First-principles data

When Si on Ga's site next to Te on P's site in zinc-blende GaP (space group F-43m) (charge +1, spin 1/2, about C3v symmetry, nucleus: Ga with 4 P at 2.35 to 2.37 Å, 3.35 Å from the atom with the most spin, mean of 3 alike) is calculated with HSE06 (remark: this charge is never the stable one; the isotropic part lacks core polarization), the ⁶⁹Ga isotropic hyperfine coupling is 70.2 MHz and the dipolar hyperfine coupling T(⁶⁹Ga) (A∥ = A_iso + 2T) is 0.92 MHz.
We ran DD-PBE0 on HSE06 geometries on a defect pair of a Ga vacancy defect and an In atom occupying a Ga lattice site (VGa–InGa) in alpha-GaN (charge -1, spin 1, about Cs symmetry, nucleus: Ga with 4 N at 1.85 to 1.98 Å, 3.3 Å from the atom with the most spin, mean of 2 alike) (remark: the isotropic part lacks core polarization) and found that its ⁶⁹Ga isotropic hyperfine coupling is -8.28 MHz and its dipolar hyperfine coupling T(⁶⁹Ga) (A∥ = A_iso + 2T) is 0.42 MHz.
When an Ag atom occupying a Ga lattice site (AgGa) in monoclinic Ga₂O₃ (charge 0, spin 1, on the Ga site with 6 O at a mean 2.00 Å, about Cs symmetry, nucleus: Ga with 6 O at 1.93 to 2.06 Å, 3.08 Å from the atom with the most spin, mean of 2 alike) is calculated with HSE06 (remark: the isotropic part lacks core polarization), the ⁶⁹Ga isotropic hyperfine coupling is -20.1 MHz and the dipolar hyperfine coupling T(⁶⁹Ga) (A∥ = A_iso + 2T) is 0.30 MHz.
When N on As's site next to O on As's site in zinc-blende GaAs (space group F-43m) (charge 0, spin 1/2, about Cs symmetry, nucleus: Ga with 1 N at 2.07 Å and 2 As at 2.55 Å, with the most spin) is calculated with HSE06 (remark: this charge is never the stable one; the isotropic part lacks core polarization), the ⁶⁹Ga isotropic hyperfine coupling is 2378 MHz and the dipolar hyperfine coupling T(⁶⁹Ga) (A∥ = A_iso + 2T) is 69.9 MHz.